Computed values

compound; case; theory; remark; closest nonbonded contact between adsorbate Si and surface O [Å]; largest Si-H bond length change, adsorbed minus free molecule [Å]
SiH3(NMe2) adsorbed on amorphous SiO2 with 4.1 Si-CH3 per nm²; not dissociated, surface concentration 0.69E14 cm-2; r2SCAN+rVV10; one small patch, and a learned potential made the glass; 3.20; -0.014